Simulation summary

HSE06 predicts that an interstitial Ta atom in monoclinic hafnium(IV) oxide (space group P21/c) (in its lowest form at each charge) (remark: the supercell may bias an open shell's anisotropy; not checked against measurements) has a hydrostatic strain-induced shift in formation energy for charge state q = 0 at ΔV/V = -1.5% of 256 meV, a hydrostatic strain-induced shift in formation energy for charge state q = 0 at ΔV/V = +1.5% of -245 meV, a change in defect formation energy at -2% biaxial strain in the (001) plane for charge state 0 of 560 meV, a change in defect formation energy at +2% biaxial strain in the (001) plane for charge state 0 of -485 meV, a change in defect formation energy at -1% strain under uniaxial stress along [100], charge state 0 of 108 meV and a change in defect formation energy at +1% strain under uniaxial stress along [100], charge state 0 of -105 meV.
HSE06 predicts that C on O's site next to Zr on Al's site in alpha-Al2O3 (space group R-3c) (in its lowest form at each charge) (remark: the supercell may bias an open shell's anisotropy; not checked against measurements) has a hydrostatic strain-induced shift in formation energy for charge state q = 0 at ΔV/V = -1.5% of 380 meV, a hydrostatic strain-induced shift in formation energy for charge state q = 0 at ΔV/V = +1.5% of -370 meV, a change in defect formation energy at -2% biaxial strain in the (001) plane for charge state 0 of 870 meV, a change in defect formation energy at +2% biaxial strain in the (001) plane for charge state 0 of -828 meV, a formation enthalpy change of the defect in charge state 0 with uniaxial loading along [100] to -1% strain, preferred orientation of 138 meV and a formation enthalpy change of the defect in charge state 0 with uniaxial loading along [100] to +1% strain, preferred orientation of -157 meV.